GaAu₄Ge (P2/m) | DFT-r2SCAN | reflectance (450 nm) 67 % | reflectance (550 nm) 71 % | reflectance (633 nm) 73 % | reflectance (650 nm) 73 %
V₂Nb₂C₃ (C2/m) | DFT-r2SCAN | reflectance (450 nm) 50 % | reflectance (550 nm) 51 % | reflectance (633 nm) 55 % | reflectance (650 nm) 56 %
Cu₂HfY (P4/mmm) | DFT-r2SCAN | reflectance (450 nm) 42 % | reflectance (550 nm) 46 % | reflectance (633 nm) 46 % | reflectance (650 nm) 48 %
Ga₂Ag₄Sr₃ (C2/m) | DFT-r2SCAN | reflectance (450 nm) 63 % | reflectance (550 nm) 63 % | reflectance (633 nm) 63 % | reflectance (650 nm) 64 %
BaRhPdAl5 (Imm2) | DFT-r2SCAN | reflectance (450 nm) 47 % | reflectance (550 nm) 50 % | reflectance (633 nm) 59 % | reflectance (650 nm) 61 %
ZnAgCuTi (F4̄3m) | DFT-r2SCAN | reflectance (450 nm) 40 % | reflectance (550 nm) 40 % | reflectance (633 nm) 50 % | reflectance (650 nm) 49 %
Ni3Co3Te8 (R-3m) | DFT-r2SCAN | reflectance (450 nm) 51 % | reflectance (550 nm) 51 % | reflectance (633 nm) 53 % | reflectance (650 nm) 53 %
NpKB₁₂ (Fm3̄m) | DFT-r2SCAN | reflectance (450 nm) 33 % | reflectance (550 nm) 32 % | reflectance (633 nm) 28 % | reflectance (650 nm) 28 %
Ni₂VP₃ (Pmc2₁) | DFT-r2SCAN | reflectance (450 nm) 46 % | reflectance (550 nm) 48 % | reflectance (633 nm) 49 % | reflectance (650 nm) 49 %
Ca2AgZn (Amm2) | DFT-r2SCAN | reflectance (450 nm) 66 % | reflectance (550 nm) 71 % | reflectance (633 nm) 71 % | reflectance (650 nm) 72 %
Ca2InSn (P21/m) | DFT-r2SCAN | reflectance (450 nm) 48 % | reflectance (550 nm) 45 % | reflectance (633 nm) 49 % | reflectance (650 nm) 48 %
TlZnLa (P6₃/mmc) | DFT-r2SCAN | reflectance (450 nm) 47 % | reflectance (550 nm) 50 % | reflectance (633 nm) 54 % | reflectance (650 nm) 54 %